r2SCAN+rVV10 run on C6H16N2O6P2Pb (space group C2/c) finished: hole mass (along c) = 1.2 m_e, hole mass (normal to the bc plane) = 9.7 m_e, hole mass (along b) = 14 m_e
DFT (r2SCAN) run on Co19Si8B4 (space group C2) finished: states at the Fermi level = 0.29 per eV per atom